When CsTlHg2Sb2 in P-3m1 is calculated with MACE-MPA-0 (machine-learned potential), the lowest optical phonon at the zone centre (negative if imaginary) is 24.12 cm⁻¹.
We ran PET-MAD-S 1.6 (machine-learned potential) on KAgCrO4 in I-4 (remark: doubtful: it relaxed to a cell whose proportions differ from the given one's by over 8%) and found that its lowest optical phonon at the zone centre (negative if imaginary) is 38.89 cm⁻¹.